Simulation summary

According to LDA, GaCdAsSe in R3m, No. 160 has a lowest zone-centre optic mode frequency (negative when imaginary) of 44.99 cm^-1.